Computed values

the aqueous cleavage of the Si-O bond of SiF3-OZr(OH)3 (a cluster model of a silicate of Zr) by OH⁻, 3 further explicit waters, etchant at 1 mol/L, associative path
functional: ωB97M-V/C-PCM//B3LYP-D4
remark: this method missed its lab check; includes the metal's uptake of water; the metal may hold too few waters; forms with a further bridge, which can be much lower, were left out
Gibbs free energy of the third intermediate (adduct) relative to the separated reactants at 25 °C: -117.9 kJ/mol
Gibbs free energy change at 25 °C on going from the separated reactants to transition state 4 (breaking of the Si-O bond): -86.0 kJ/mol
relative free energy of the product complex (PC) at 25 °C, with the sum of the isolated reactants set to zero: -115.0 kJ/mol

HfZrO₄ (Pc), oxygen-site nitrogen adjacent to oxygen-site nitrogen, polar orthorhombic phase, Hf and Zr in alternate (001) planes, charge -1, spin 1/2, on the O site with 2 Hf and 1 Zr at a mean 2.11 Å and the O site with 2 Hf and 2 Zr at a mean 2.19 Å, about C1 symmetry, nucleus: Hf with 1 N at 2.10 Å and 6 O at 2.11 to 2.25 Å, 2.1 Å from the atom with the most spin
functional: DD-PBE0 on HSE06 geometries
remark: this charge is never the stable one
net unpaired spin inside the atomic Voronoi polyhedron: 0.000 electrons